Computed values

Q: What does r2SCAN on HSE06 geometries give for a F–Nb defect pair ($\mathrm{F_{i}}$–$\mathrm{Nb_{Hf}}$) in monoclinic hafnia [P2$_{1}$/c] (charge +1, spin 1/2, about C1 symmetry, nucleus: O with 3 Hf at 2.06 to 2.15 Å and 1 O at 2.23 Å, 2.23 Å from the atom with the most spin)?
A: The quadrupole coupling eQVzz/h of ¹⁷O is -2.80 MHz and the net spin on the atom (in its Voronoi cell) is 0.205 electrons.